* hydroxylated monoclinic ZrO2(-111), with 4.5 bridging OH per nm², reaction O-H* + SiH(NMe2)3 → O-SiH(NMe2)2* + HNMe2 (first ligand exchange), 1.33 nm² cell: r²SCAN+rVV10 (remark: not checked against measurements) reaction energy (from the separated reactants to the separated products) -0.65 eV, reaction energy (from the separated reactants to the separated products, at the best site found) -1.59 eV, reaction energy (from the separated reactants to the adsorbed products, before desorption) -1.22 eV, desorption energy of the gaseous product 0.58 eV
* amorphous SiO2 with 2.1 OSiMe3 and 2.1 OH per nm², surface Si atom (bonded to O and 3 C; 1.4 Å below the surface's top heavy atom; one of 3 alike): r²SCAN+rVV10 (remark: one small patch, and a learned potential made the glass; the surface is metastable, as it has a lower form) bond length Si-O 1.67 Å, bond length Si-C 1.86 Å